Computed values

Q: What does RPBE give for W self-diffusion along the coherent interface of W(001) with TiN(001) (coincidence-site match of 1:1 surface cells, θ = 0°, TiN strain 5.9%, 5.9%) (remark: the same calculation in r2SCAN missed its lab check; an idealized interface)?
A: The W vacancy migration energy along [010] is 2.35 eV, the W vacancy migration energy along [-100] is 2.35 eV, the W self-interstitial Em ∥ [010] is 1.28 eV and the W self-interstitial Em ∥ [-100] is 1.28 eV.